Simulation summary

single Ag atom adsorbed on the Cl-passivated Si(100)-2×1 surface with one Cl per dimer atom | transition-state theory on r²SCAN+rVV10 (remark: this method missed its lab check on barriers; may depend on the cell and k-mesh) | hopping rate per path in the easiest direction at 25 °C: 8e+07 s⁻¹ | hopping rate per path in the easiest direction at 100 °C: 5.2e+08 s⁻¹ | hopping rate per path in the easiest direction at 250 °C: 4.4e+09 s⁻¹ | hopping rate per path in the easiest direction at 400 °C: 1.5e+10 s⁻¹
the first intermediate in the aqueous cleavage of the Si-Ge bond of SiH2(OH)-Ge(SiH3)3 (a cluster model of SiGe) by HF2⁻, 3 further explicit waters, etchant at 1 mol/L, associative path; at this point: adduct | B3LYP-D4/C-PCM | Si–Ge(leaving group) distance: 2.419 angstrom | new Si–F bond length: 1.827 angstrom | angle between the newly formed bond and the leaving-group bond: 89 °
tetragonal (P42/nmc) ZrO2 with Ba on 6.25% of the cation sites and compensating vacancies on 3.12% of the O sites, clamped to the polar phase's (111) plane at +2% biaxial strain, in its own lowest orientation, one quasi-random Zr30Ba2O62 cell | DFT (PBEsol) (remark: not checked against measurements; the tetragonal cell is distorted, and is tetragonal only on average) | ε∞ (mean): 5.45
non-crystalline Al2O3 carrying 7.2 OH per nm² of surface, Cl atom (bonded to Ge; Cl-Ge 2.23 Å) of intact adsorbed GeCl4, coverage = 0.90/nm2 | HSE06 ΔSCF on r²SCAN+rVV10 geometries (remark: its lab check passed, but had no case like this; one small patch, and a learned potential made the glass; the surface is metastable, as it has a lower form; a bond of the surface opens) | chlorine 2p3/2 ionisation energy referred to the adsorbate-free surface's vacuum level after calibration against a single measured line: 203.77 eV
the reaction SiBrI2* → SiI2* + Br* on Si-terminated hexagonal MoSi2(10-11) | harmonic transition-state theory on optB88-vdW//rev-vdW-DF2 (remark: the same calculation in rev-vdW-DF2 missed its lab check on barriers; the surface itself rearranges) | log10 of the forward rate coefficient in s⁻¹ at 200 °C: 9.6 | log10 of the forward rate coefficient in s⁻¹ at 300 °C: 10.2 | log10 of the forward rate coefficient in s⁻¹ at 400 °C: 10.6 | common logarithm of the rate constant of the back reaction in s⁻¹ per site, at 300 °C and unit coverages: 3.4
the aqueous conversion of [Co(C3H4N2)(OH)(H2O)4]⁺ (octahedral, quartet, ligand bound by 1 ring N, protonated at ring N) to [Co(C3H4N2)(OH)(H2O)3]⁺ (trigonal bipyramidal, quartet, ligand bound by 1 ring N, protonated at ring N), balanced by liquid water; ligand, in any protonation state: imidazole | PBE0-D3(BJ)/SMD//B3LYP-D4 with no outer waters (remark: not checked against measurements) | ΔG°(25 °C): -1.6 kJ/mol
Mo(NtBu)2(NMe2)2 adsorbed on amorphous SiO2 with 4.1 OH per nm², non-dissociative adsorption, θ = 0.34 nm⁻² | ωB97M-V//r²SCAN+rVV10 (remark: the same calculation in r2SCAN+rVV10 missed its lab check; one small patch, and a learned potential made the glass; the surface is metastable, as it has a lower form; at best metastable, as a reacted form is lower in r2SCAN+rVV10) | adsorption energy, defined as E(adsorbate/surface) − E(surface) − E(free adsorbate): -1.31 eV
non-crystalline HfO2 with 6.7 surface OH groups per square nanometer, (cyclopentadienyl)tris(dimethylamido)hafnium adsorbed on a full inhibitor layer of acetic acid (bound by AcOH + OH* → C2H3O2* + H2O; 6.7 per nm²), less one molecule per cell,, supercell area of 1.19 nm² | transition-state theory on rev-vdW-DF2//r²SCAN+rVV10 (remark: not checked against measurements; a better pose may have been missed; one patch of a glass that a learned potential made; with estimated vibrations) | log10 k_des (k_des in s⁻¹) for desorption of the intact molecule at 150 °C: 12.1